Calculated properties

anatase TiO₂ in I4₁/amd by r2SCAN+D3(BJ) -> hole conductivity effective mass (directional harmonic mean) 1.458 mₑ [expt.: hole mass = 0.8 m_e (anatase)]
VMn2GaO6 in R3, -0.8% biaxial strain in the (0001) plane by GGA-PBEsol -> density of electronic states g(E) within roughly 0.2 eV on either side of the Fermi level 0.410 states/eV per atom, degree of spin polarisation around EF 97.35 %, largest local spin magnetic moment μ_spin 3.504 μB, ΔE vs. the undeformed cell 1.703 meV atom⁻¹, average in-plane normal stress (+ tensile, − compressive) -2.913 GPa
Sc6C3N2 in R-3m by MACE-MPA-0 (machine-learned potential) -> K0 105 GPa
BeCd₅Te₆ (beryllium cadmium telluride) in P3m1, ε_biax = +2.4% in the (112̄0) plane, all other strains zero by HSE -> theoretical Eg^dir 1.425 eV